Simulation summary

Task: estimate the r2SCAN on r2SCAN+rVV10 geometries result for a polar o-phase (Pca21) Hf₀.₅Zr₀.₅O₂ (110) film with 16 layers of metal ions and vacuum on both sides (polar axis c, Hf and Zr in alternate planes, bare) (remark: not checked against measurements).
Answer: surface energy (mean of both faces) 1.72 J/m2, energy relative to the bulk monoclinic (P21/c) phase 302.6 meV per cation, energy of the crystal that it was cut from relative to the bulk monoclinic (P21/c) phase 55.3 meV per cation and magnitude of the difference between its faces' vacuum levels 0.01 eV

Task: estimate the HSE06 on r2SCAN+rVV10 geometries result for a polar o-phase (Pca21) ZrO₂ (011) film with 8 layers of metal ions and vacuum on both sides (polar axis c, with 1 × (NH2⁻ added on the positive face and H⁺ added on the negative face) per 38 Å² cell) (remark: not checked against measurements).
Answer: surface energy (mean of both faces, relative to the crystal and free NH3 at 0 K) 1.19 J/m2, energy relative to the bulk monoclinic (P21/c) phase and free NH3 at 0 K 413.9 meV per cation and energy of the crystal that it was cut from relative to the bulk monoclinic (P21/c) phase 62.7 meV per cation

Task: estimate the one-shot HSE06 on r2SCAN+rVV10 orbitals and geometries result for a freestanding (101)-oriented tetragonal HfO₂ (P42/nmc) thin film with a thickness of 5 cation layers (indexed on a 3.6 × 3.6 × 5.2 Å cell, with 1 H2O taken up on each face per 45 Å² cell) (remark: the same calculation in r2SCAN+rVV10 missed its lab check).
Answer: surface energy (mean of both faces, relative to the crystal and free H2O at 0 K) 0.61 J/m2 and energy change from the bare film (per H2O taken up, negative if favorable) -1.664 eV